We ran DFT-PBEsol on Al3Nb2Zn (R-3m, #166) and found that its formation enthalpy is -0.34 eV/atom.